DFT results

At the DFT-LDA level, Si2CGe in #156 (biaxially strained by -0.5% in the (0001) plane) shows a D(E) averaged from about 0.4 eV below to about 0.4 eV above EF of 0.201 states/eV per atom.
According to r2SCAN meta-GGA, Hf5NbC6 in #12 (+2% (001) biaxial strain, out-of-plane dimension fixed) has a D(E) averaged from about 0.4 eV below to about 0.4 eV above EF of 0.165 states/eV per atom and a half-trace of the in-plane stress tensor (compression negative) of 12.12 GPa.
According to DFT (PBEsol), HfCo4Al8 in I4/mmm (+1.5% biaxial strain in the (110) plane) has a D(E) averaged from about 0.4 eV below to about 0.4 eV above EF of 0.619 states/eV per atom, a strain energy Es of 5.551 meV atom⁻¹ and a half-trace of the in-plane stress tensor (compression negative) of 4.399 GPa.
At the TPSS level, filled skutterudite LaFe4P12 shows a D(E) averaged from about 0.4 eV below to about 0.4 eV above EF of 0.299 states/eV per atom.
At the rev-vdW-DF2 level, W3ReS2Se6 in P3m1 shows a D(E) averaged from about 0.4 eV below to about 0.4 eV above EF of 0.252 states/eV per atom.
At the optB86b-vdW level, Mo3Si5C8 in #156 (+2% (10-10) biaxial strain, out-of-plane dimension fixed) shows a D(E) averaged from about 0.4 eV below to about 0.4 eV above EF of 0.416 states/eV per atom.
According to DFT (PBE), Ti3W9Al4 in #5 (biaxially strained by -0.8% in the (001) plane) has a D(E) averaged from about 0.4 eV below to about 0.4 eV above EF of 0.720 states/eV per atom, a strain energy Es of 3.179 meV atom⁻¹ and a half-trace of the in-plane stress tensor (compression negative) of -3.856 GPa.
According to DFT-LDA, TaWSn2S8 in #25 has a D(E) averaged from about 0.4 eV below to about 0.4 eV above EF of 0.388 states/eV per atom.
At the DFT-LDA level, Ta6Cr7 in #166 shows a D(E) averaged from about 0.4 eV below to about 0.4 eV above EF of 0.912 states/eV per atom.
At the DFT (PBE) level, V2TaMoO8 in #65 (uniaxial strain ε = -2.25% along [100]) shows a D(E) averaged from about 0.4 eV below to about 0.4 eV above EF of 0.484 states/eV per atom, a near-EF spin polarization of 84.52 %, a maximum site-projected spin moment of 1.572 μB, a strain energy Es of 7.996 meV atom⁻¹ and a stress along the uniaxial loading direction (positive for tension) of -9.303 GPa.
At the r2SCAN meta-GGA level, H3Cu2O3Cl in #166 (biaxially strained by +2.4% in the (10-10) plane) shows a D(E) averaged from about 0.4 eV below to about 0.4 eV above EF of 0.356 states/eV per atom, a strain energy Es of 1.419 meV atom⁻¹ and a half-trace of the in-plane stress tensor (compression negative) of 1.415 GPa.
At the DFT (PBEsol) level, Sr2MnO3Cl in #129 (ferromagnetic (100) sheets with alternating magnetization) (remark: doubtful) shows a D(E) averaged from about 0.4 eV below to about 0.4 eV above EF of 0.177 states/eV per atom.
At the DFT (PBE) level, AuAg9In2 in #65 (uniaxial strain ε = -0.8% along [100]) shows a D(E) averaged from about 0.4 eV below to about 0.4 eV above EF of 0.287 states/eV per atom.
At the DFT (PBE) level, Sn2Si4C3Ge3 in #156 (uniaxial strain ε = +1.6% along [1-100]) shows a D(E) averaged from about 0.4 eV below to about 0.4 eV above EF of 0.171 states/eV per atom.
At the WC level, InB5P2Sb4 in #156 (fixed InB5As2Sb4 cell) shows a D(E) averaged from about 0.4 eV below to about 0.4 eV above EF of 0.081 states/eV per atom.
According to r2SCAN meta-GGA, Nb3MoSe8 in #25 (biaxially strained by -3% in the (010) plane) (remark: doubtful: the k-mesh, or the interpolation on it, may be too coarse) has a D(E) averaged from about 0.4 eV below to about 0.4 eV above EF of 0.596 states/eV per atom.